First-principles data

PBE0@PBE gives Li2TaNbO6 (space group R-3) (-1% biaxial strain in the (0001) plane) a calculated smallest direct gap of 5.644 eV.
PET-MAD-S 1.6 (machine-learned potential) predicts that ordered ZnSe0.5Te0.5 (space group P3m1, No. 156) has a volume of 26 Å³ per atom.
r2SCAN meta-GGA predicts that TiTa2 (space group Fd-3m, No. 227) (using the HfTa2 cell parameters) has a density of states within about 0.2 eV of the Fermi level of 1.298 states/eV per atom, a spin polarisation near the Fermi level of -65.89 % and a largest spin moment on one atom of 0.860 μB.
DFT (PBEsol) gives lead zirconate titanate 50/50 (space group P4/mmm, No. 123) (initial space group Cmmm) a calculated smallest direct gap of 2.159 eV.
HSEsol gives MnMoN2 (space group P-6m2, No. 187) (P = 12 GPa) a calculated band gap of 0.0 eV.
GFN1-xTB (tight binding) predicts that NbSSe (space group P-3m1, No. 164) has a volume of 17 Å³ per atom.
DFT (PBE) gives MgMn4S6 (space group R-3, No. 148) a net moment of 0.0 μB per atom.
HSE06@PBE predicts that Mo4SSe3Te4 (space group Pm, No. 6) has a calculated smallest direct gap of 1.404 eV.
GFN1-xTB (tight binding) predicts that SnSi11 (space group P-4m2, No. 115) ((001)-plane biaxial strain: +2%) has a volume of 23 Å³ per atom.
In experiments on InGaO3 (β-Ga2O3 type, C2/m), the band gap is 3.3 eV (approximate). GW (G₀W₀@PBE) predicts that InGaO3 (space group R-3) has a calculated smallest direct gap of 2.965 eV.
PBE+D4 gives Ag2CaH2Cl2 (space group P4/mmm, No. 123) a volume of 21 Å³ per atom.
r2SCAN meta-GGA gives ordered AlP0.5Sb0.5 (space group P3m1, No. 156) (-1.5% strain applied along the [11-20] axis) a volume of 25 Å³ per atom.
PBE+D3(BJ) predicts that ordered In0.25Ga0.75Se (space group P3m1, No. 156) has a volume of 26 Å³ per atom.
optB86b-vdW gives Cd2OS (space group P3m1) (+3.6% biaxial strain in the (0001) plane, other dimensions held) an energy relative to the unstrained cell of 22.71 meV/atom and a mean in-plane stress, positive in tension of 4.609 GPa.
As measured, unstrained AlP (zincblende, F-43m) has a band gap of 2.41 eV (300 K, indirect). HSE06@PBE predicts that AlP (space group F-43m) (on the lattice of AlAs) has a calculated band gap of 2.5 eV.
HSE06@PBE predicts that PbMgSSe (space group P3m1, No. 156) has a calculated band gap of 0.5 eV.